Calculated properties

Tb2ZnMnO6 [P21/c]; r²SCAN+U; nearest-neighbour Mn–O distance: 1.90 angstrom; nearest-neighbour Zn–O distance: 2.04 angstrom; nearest-neighbour Tb–O distance: 2.25 angstrom
CsDy(SeO4)2 [P-3]; r²SCAN (remark: 4f levels left out); convex hull distance ΔE_hull: 0.0 meV atom⁻¹; theoretical density: 4.19 g/cc
MnIr3Al2 [P4/mmm]; r²SCAN; nearest-neighbour Ir–Al distance: 2.56 angstrom; nearest-neighbour Mn–Ir distance: 2.65 angstrom
MgS [R3m]; HSE; theoretical direct band gap: 4.53 eV; theoretical E_gap with SO coupling: 4.51 eV